Computed values

At the r2SCAN level, a neutral Zn vacancy in a sheet of ZnIn2S4 (28-atom cell) (remark: doubtful: the moment doesn't fit the electron count, so bands are partly filled on this k-mesh) shows a total magnetization of the cell of 1.897 μ_B and a largest single-site spin moment (m$_{max}$) of 0.387 μ_B. According to LDA (VWN), As-site Ge (Ge$_{\mathrm{As}}$) in platinum gallium arsenide (Pt$_5$GaAs) in P4/mmm (on 1 of 4 sublattice sites) has an average DOS within approximately ±0.4 eV of the Fermi level of 0.291 states/eV per atom. At the r2SCAN level, the (001) facet of intermetallic Rh$_3$Ni$_2$CuAl$_6$ in C2/m (slab thickness = 18.7 Å) shows a surface energy per unit area of 1.7 J/m^2. According to HISS+SOC, the (100) facet of intermetallic Ta$_2$WMn in Pmma (slab thickness = 8.9 Å) has a workfunction of 4.9 eV. According to optB88-vdW, Hf-site Sc (Sc$_{\mathrm{Hf}}$) in ordered Hf$_{0.25}$Zr$_{0.75}$Bi in Pmmn (on 1 of 4 sublattice sites) (remark: doubtful: it includes the strain energy of another functional's geometry) has a substitutional energy of -0.7 eV. At the PET-OMat-S (machine-learned potential) level, Se-site P (P$_{\mathrm{Se}}$) (site 2 of 2) in ordered CuAlSe$_{1.5}$Te$_{0.5}$ in C2 (on 1 of 12 sublattice sites) shows a substitutional energy of 0.7 eV. According to r²SCAN+rVV10, Sb substituting for S in BeCd3S4 in P-43m (1 in 16) has a calculated largest gap near E$_F$ of 1.071 eV and a calculated E$_{LUMO}$ − E$_{HOMO}$ of 0.000 eV. At the PBEsol level, a neutral Sb-on-Pd antisite (site 1 of 4) in Nb2Pd9Sb in P4/mmm (24-atom cell, from the pure elements) shows a ΔE$_f$ of 1.9 eV. At the WC level, ordered Na$_{0.75}$Li$_{0.25}$BC in P$\bar{6}$m2 (remark: doubtful: it includes the strain energy of another functional's geometry) shows a formation enthalpy of -0.1 eV atom⁻¹. According to mTASK, a sheet of SiSSe in P21/c (1 layer) has a calculated minimum direct energy gap of 4.625 eV. According to HISS, a sheet of ordered MoS$_{0.5}$Se$_{1.5}$ in Pmc2$_1$ (1L nanosheet) (remark: doubtful) has an IP of 6.2 eV. According to r2SCAN, the (11$\bar{2}$0) facet of cesium manganese vanadium chloride (CsMnVCl$_6$) in P312 (slab thickness = 12.6 Å) has a calculated band gap of 0.7 eV.